Calculated properties

Cl₃CsMg (space group P6₃/mmc), S_Cl, sublattice concentration 1/18
functional: PBE
net spin moment of the cell: 0.999 μB
largest spin moment on one atom: 0.498 μB

RhCu2Ag (space group P2/m)
functional: PET-OMat-S (machine-learned potential)
formation energy: 0.16 eV per atom